CuAuPdY$_{3}$Mg$_{3}$ [#143], neutral Y-on-Mg antisite, calculated in a cell of 27 atoms / HSE06 / density of electronic states g(E) within roughly 0.4 eV on either side of the Fermi level 0.642 states/eV per atom
Sn$_{2}$Pd [#225], neutral O in an interstitial position, calculated in a cell of 24 atoms / r2SCAN+rVV10 / density of electronic states g(E) within roughly 0.4 eV on either side of the Fermi level 0.349 states/eV per atom
AlCr$_{6}$P [#200], neutral Cr-on-Al antisite, calculated in a cell of 32 atoms / r²SCAN / density of electronic states g(E) within roughly 0.4 eV on either side of the Fermi level 0.748 states/eV per atom
Zr$_{4}$HfN$_{4}$ [#87], substitutional Bi on the Hf site, sublattice concentration 1/4 / HSE12 / density of electronic states g(E) within roughly 0.4 eV on either side of the Fermi level 0.284 states/eV per atom
ordered TaMoSe$_{2.5}$Te$_{1.5}$ [#156], substitutional P on the Te site (site 1 of 3), sublattice concentration 1/9 / rVV10 / density of electronic states g(E) within roughly 0.4 eV on either side of the Fermi level 0.447 states/eV per atom / total spin magnetic moment of the cell 0.000 μ_B / highest spin magnetic moment among all atomic sites 0.000 μ_B
ZnAu$_{2}$Sc [#225], substitutional Nb on the Sc site, 25% Nb-doped / BEEF-vdW / density of electronic states g(E) within roughly 0.4 eV on either side of the Fermi level 0.520 states/eV per atom
Cr12FeRu2 [I4/m] / TM / density of electronic states g(E) within roughly 0.4 eV on either side of the Fermi level 1.032 states/eV per atom / degree of spin polarisation around E$_{F}$ 1.89 % / highest spin magnetic moment among all atomic sites 1.983 μ_B
Pd$_{6}$CrV [#123], substitutional Cd on the Pd site (next to 4 Cr and 8 Pd), sublattice concentration 1/24 / r²SCAN / density of electronic states g(E) within roughly 0.4 eV on either side of the Fermi level 0.963 states/eV per atom / degree of spin polarisation around E$_{F}$ 56.00 % / total spin magnetic moment of the cell 18.33 μ_B / highest spin magnetic moment among all atomic sites 3.560 μ_B